First-principles data

compound & symmetry & case & method & remark & result \\
\hline
α-Al & - & [001], [110] shear strain component = +3.38% & PBEsol & - & density of states within about 0.2 eV of the Fermi level 0.385 states/eV per atom; mean Fermi velocity 14.72 10⁵ m/s; energy relative to the unstrained cell 3.071 meV/atom; shear stress 2.060 GPa \\
Ti5ZnGe2 & I4/mmm & - & r2SCAN & - & density of states within about 0.2 eV of the Fermi level 0.910 states/eV per atom \\
IrRhSi2 & P21/m & +1% isotropic strain within the (010) plane & WC & doubtful: the average over energy may be far from the value at the Fermi level itself, and can even change the other way & density of states within about 0.2 eV of the Fermi level 0.322 states/eV per atom \\
ZrNiAl-type GdPdAl & - & - & r2SCAN & - & density of states within about 0.2 eV of the Fermi level 0.620 states/eV per atom; spin polarisation near the Fermi level 8.17 %; shear modulus (Hill average) 35.64 GPa; Young's modulus (Hill average) 95.22 GPa; elastic constant C11 130.8 GPa; elastic constant C12 65.33 GPa \\
MgHg2Te3 & P-3m1 & - & mBEEF & - & density of states within about 0.2 eV of the Fermi level 0.522 states/eV per atom \\
NbWGe2Si2 & C2/m & at p = 10 GPa & LDA & - & density of states within about 0.2 eV of the Fermi level 0.250 states/eV per atom \\
CaAuAg3 & I4mm & - & HSE12+SOC & - & density of states within about 0.2 eV of the Fermi level 0.298 states/eV per atom \\
Mg2AlSi2 & Immm & +1.6% axial strain in the [010] direction & N12-SX & - & density of states within about 0.2 eV of the Fermi level 0.277 states/eV per atom \\
TaPd8 & I4/mmm & - & AM05 & - & density of states within about 0.2 eV of the Fermi level 0.784 states/eV per atom \\
HoFe3Au2 & P6/mmm & at the lattice parameters of HoFe3Cu2 & PBEsol & - & density of states within about 0.2 eV of the Fermi level 1.909 states/eV per atom; spin polarisation near the Fermi level -65.92 %; largest spin moment on one atom 3.620 μB \\
Hf3Mo2C2N3 & R3m & - & r2SCAN+SOC & - & density of states within about 0.2 eV of the Fermi level 0.346 states/eV per atom \\
Ti6RuBi & Pm-3 & at p = 6 GPa & r2SCAN & doubtful: the average over energy may be far from the value at the Fermi level itself, and can even change the other way & density of states within about 0.2 eV of the Fermi level 1.186 states/eV per atom \\
MgTe2 & R-3m & - & PBEsol & - & density of states within about 0.2 eV of the Fermi level 0.180 states/eV per atom; mean Fermi velocity 3.381 10⁵ m/s \\
Hf2Fe2In & P4/mbm & - & PBEsol+SOC & - & density of states within about 0.2 eV of the Fermi level 0.867 states/eV per atom; largest spin moment on one atom 1.498 μB; largest orbital moment on one atom, in size 0.068 μB \\
V2GaC & P63/mmc & - & HSE06 & - & density of states within about 0.2 eV of the Fermi level 0.415 states/eV per atom \\
Al4NAs2Sb & R3m & - & HSE06 & - & density of states within about 0.2 eV of the Fermi level 0.067 states/eV per atom \\
AuIn2SnBi & P3m1 & -1.5% biaxial strain in the (0001) plane & PBEsol & - & density of states within about 0.2 eV of the Fermi level 0.513 states/eV per atom; energy relative to the unstrained cell 2.146 meV/atom; mean in-plane stress, positive in tension -0.767 GPa \\
PdPtNi4B2 & Amm2 & - & OFR2 & - & density of states within about 0.2 eV of the Fermi level 0.657 states/eV per atom \\
VRu3 & Imm2 & - & mBEEF & - & density of states within about 0.2 eV of the Fermi level 0.724 states/eV per atom; mean Fermi velocity 4.253 10⁵ m/s \\
Ni2Cu2Sn3 & Amm2 & - & HSE06 & - & density of states within about 0.2 eV of the Fermi level 0.368 states/eV per atom; shear modulus (Hill average) 39.06 GPa; Young's modulus (Hill average) 102.7 GPa; Poisson's ratio (Hill average) 0.315; longitudinal speed of sound in a polycrystal 4.146 km/s; transverse speed of sound in a polycrystal 2.157 km/s \\
Au2CuSbS4 & I-42m & at the lattice parameters of Ag2CuSbS4 & PBEsol & - & density of states within about 0.2 eV of the Fermi level 0.431 states/eV per atom \\
Zr5Se3S & Cm & - & LDA & - & density of states within about 0.2 eV of the Fermi level 0.663 states/eV per atom \\
Hf2TaTe6 & C2/m & - & BEEF-vdW & - & density of states within about 0.2 eV of the Fermi level 0.468 states/eV per atom \\
SnMoTe4 & Cm & - & SCAN+rVV10 & - & density of states within about 0.2 eV of the Fermi level 0.530 states/eV per atom \\